Computed values

We ran MACE-MPA-0 (machine-learned potential) on a neutral In antisite on the Pt site (site 2 of 3) in Ga3InPt4Y2 in P-4m2, No. 115 (30-atom host supercell, chemical potentials taken from the elemental phases) and found that its defect formation enthalpy ΔH_f is 1.66 eV.

We ran PET-MAD-S 1.6 (machine-learned potential) on a neutral Pd-site vacancy (5-fold site) in Bi4AgPd3Sr2 in P-4m2, No. 115 (30-atom host supercell, chemical potentials taken from the elemental phases) and found that its defect formation enthalpy ΔH_f is 0.56 eV.